formula, system, functional, remark, result
amorphous In-Zn mixed oxide with a molar In-to-Zn ratio of 2:1, "O atom (bonded to 4 In; 3.94 Å from the defect) at an O vacancy holding one H (charge +1; as H on metal; the missing O was bonded to 2 In and 2 Zn; nearest metals In at 2.1 Å, Zn at 2.2 Å, Zn at 2.6 Å, In at 2.6 Å and Zn at 3.3 Å)", HSE06 on r2SCAN geometries, such values missed their lab check; a learned potential made the glass, C_Q (e²qQ/h) of ¹⁷O 3.47 MHz
N DB with three Ga back bonds near the SiO2/GaN interfaces on the polar faces, "1.0 Å into the GaN from interface 2, the N face, (000-1), of GaN against SiO2, total charge 0, reaction: N• + H2 → N-H + H", r2SCAN+rVV10, one path at one site in one model; the reactants have a lower arrangement; not checked against measurements, energy change from the isolated neutral dangling bond and gaseous H₂ to the initial state 0.61 eV
CH₂NH(ads) → CHNH(ads) + H(ads) on Al₃Sc(111) with mixed Al/Sc termination, -, rev-vdW-DF2, this method missed its lab check, "activation energy from the adsorbed reactant 0.65 eV; transition-state level on the energy profile, with the gas-phase reactant as zero -1.46 eV"
a-InGaZnO (In:Ga:Zn = 1:3:6), "Zn atom (bonded to 4 O; 3.07 Å from the defect) at an O vacancy holding one H (charge -1; as H on metal; the missing O was bonded to 2 In, 1 Ga and 1 Zn; nearest metals In at 2.0 Å, Zn at 2.0 Å, Ga at 2.5 Å, In at 2.6 Å and Zn at 3.1 Å)", r2SCAN, "such values missed their lab check; a learned potential made the glass; the structure isn't a minimum in HSE06; metals trap two of the electrons, and in HSE06 such forms are almost never as stable as charge +1; includes a lasting rearrangement of the glass", zinc-67 quadrupolar coupling C_Q -16.5 MHz; asymmetry parameter η of the electric field gradient tensor 0.62